Q: What does PBEsol give for orthorhombic N₄Nb₂TaZr in Pmm2 (-3% biaxial strain in the (001) plane, other dimensions held)?
A: The density of states N(E) averaged over approximately E_F ± 0.2 eV is 0.300 states/eV per atom, the elastic strain energy is 51.12 meV/atom and the mean in-plane stress σ_∥ (positive = tensile) is -27.02 GPa.